Computed values

| Formula | Space group | Theory | Remark | E_f [eV atom⁻¹] |
|---|---|---|---|---|
| monoclinic ordered MgS0.5Se0.25Te0.25 | C2/m, No. 12 | PET-OMat-S (machine-learned potential) | - | -1.2 |
| RbNa2NbO4 | I-42m | DFT (LDA) | doubtful: it includes the strain energy of another functional's geometry | -2.4 |
| trigonal SrYZn2Ga2 | P-3m1, No. 164 | DFT-PBEsol | - | -0.5 |
| tetragonal BaCuSeF | P4/nmm, No. 129 | SG4 | - | -2.0 |
| rhombohedral Hg5Sn3Se8 | R-3m, No. 166 | r2SCAN+rVV10 | doubtful: it includes the strain energy of another functional's geometry | -0.3 |
| tetragonal AgCuTl2Te4 | I-4, No. 82 | DFT-r2SCAN | - | -0.2 |
| Sn2AsTe | R-3m | DFT (LDA) | - | -0.1 |
| rhombohedral Na2Li2BaP2 | R-3m, No. 166 | DFT (LDA) | - | -0.7 |
| triclinic MgIn2SeS2Te | P1, No. 1 | DFT-PBEsol | - | -0.7 |
| tetragonal Mg2La3Ag | P4/mmm, No. 123 | vdW-DF2 | doubtful: it includes the strain energy of another functional's geometry | -0.2 |
| monoclinic Ga4Sn | C2/m, No. 12 | PET-OMat-S (machine-learned potential) | doubtful: it relaxed to a cell whose proportions differ from the given one's by over 8% | 0.0 |
| TiPtAl5 | P4/mmm | DFT (LDA) | doubtful: it includes the strain energy of another functional's geometry | -0.5 |